lithium zinc nitride, thin film exposing the (110) face, slab thickness of about 10 Å | rSCAN | ionization energy: 3.94 eV
potassium tetrafluoronickelate(II) (Fmmm), neutral point defect H_i, 28 atoms per supercell | GGA-PBEsol | calculated widest gap near the Fermi level: 0.752 eV | calculated gap between filled and empty levels: 0.000 eV